DFT results

Crystal; Space group; System; Functional; Result
NiSi (nickel monosilicide); Pmmn, No. 59; (100) slab, 7.4 Å film; vdW-DF-C09; density of states N(E) averaged over approximately E_F ± 0.2 eV 0.448 states/eV per atom
ordered CdS0.5Se0.5; R-3m, No. 166; -; DFT (r2SCAN); density of states N(E) averaged over approximately E_F ± 0.4 eV 0.058 states/eV per atom